Within HSE12s, the (010) surface of Al5P2As2Sb (Cm) (6.0 Å film) is found to have an ionization energy of 5.82 eV. Within PBEsol+D3(BJ), an atomically thin sheet of trigonal As<sub>2</sub>Se<sub>3</sub> (P-3m1) (1 ML) is found to have an ionization energy of 5.09 eV. A (110) thin film of MgZnTe<sub>2</sub> (thickness ≈ 11 Å) was studied in HISS, where its ionization energy equals 6.30 eV. Within r²SCAN+D4, the (100) surface of CdHg4Se2Te3 (I-4m2) (6.8 Å film) is found to have an ionization energy of 5.19 eV. The (11-20) facet of trigonal Cs<sub>2</sub>SiH<sub>6</sub> (P-3m1) (film thickness 8.6 Å) was studied in r2SCAN, where its ionization energy equals 3.88 eV. The (010) facet of monoclinic Sn<sub>5</sub>HgSe<sub>6</sub> (C2/m) (film thickness 12.5 Å) was studied in optPBE-vdW, where its ionization energy equals 4.58 eV. Within HISS, the (010) surface of Ga2SeTe2 (Cc) (14.0 Å film) is found to have an ionization energy of 5.83 eV. Within r²SCAN+D3(BJ), a sheet of Y2GeCl2 (P-3m1) (1 layer) is found to have an ionization energy of 4.41 eV. The (001) surface of Sr2SnS3 (C2/c) (15.9 Å film) was studied in optB88-vdW, where its ionization energy equals 3.85 eV. Within LDA, the (001) surface of Sc2TiO5 (Cmcm) (15.0 Å film) is found to have an ionization energy of 7.51 eV. A (010) thin film of MgCdS<sub>2</sub> (thickness ≈ 13 Å, Zn substituted for the outermost Mg) was studied in PBEsol, where its ionization energy equals 5.39 eV. The (010) surface of Cs2AuCdO (P21/m) (9.7 Å film) was studied in HSEsol (remark: doubtful: this k-mesh is coarse for a metal), where its ionization energy equals 2.60 eV. Within r2SCAN, a (100) thin film of RbCaSb (thickness ≈ 11 Å, Ba substituted for the outermost Ca) is found to have an ionization energy of 2.50 eV. Within HSE06, the (11-20) facet of rhombohedral Mg<sub>2</sub>Cd<sub>3</sub>Te<sub>5</sub> (R3m) (film thickness 6.9 Å) is found to have an ionization energy of 5.94 eV. Within HSEsol, the (110) surface of BaO6Br2 (C2/c) (12.3 Å film) is found to have an ionization energy of 7.72 eV. Within vdW-DF-cx, the (010) facet of orthorhombic Cu<sub>2</sub>SiS<sub>2</sub>Se (Imm2) (film thickness 16.5 Å) is found to have an ionization energy of 4.59 eV.